Simulation summary

Within r2SCAN meta-GGA, Ba3Mo2O9 (space group R-3c, no. 167) (temp. 300 K) is found to have an upper cut-off frequency enclosing 50% of the integrated spectral thermal conductivity κ(ω) of 41 cm-1 and an upper cut-off frequency enclosing 90% of the integrated spectral thermal conductivity κ(ω) of 193 cm-1.
CuHg2BS4 (space group I-4, no. 82) (temp. 300 K) was studied in r2SCAN meta-GGA, where its upper cut-off frequency enclosing 50% of the integrated spectral thermal conductivity κ(ω) equals 25 cm-1 and its upper cut-off frequency enclosing 90% of the integrated spectral thermal conductivity κ(ω) equals 167 cm-1.
Within r²SCAN+U, Ni9O10 (space group P-1, no. 2) (temp. 600 K) is found to have an upper cut-off frequency enclosing 50% of the integrated spectral thermal conductivity κ(ω) of 84 cm-1 and an upper cut-off frequency enclosing 90% of the integrated spectral thermal conductivity κ(ω) of 194 cm-1.
CdIn4As4S (space group R3m, no. 160) (temp. 300 K) was studied in r²SCAN+rVV10, where its upper cut-off frequency enclosing 50% of the integrated spectral thermal conductivity κ(ω) equals 33 cm-1 and its upper cut-off frequency enclosing 90% of the integrated spectral thermal conductivity κ(ω) equals 73 cm-1.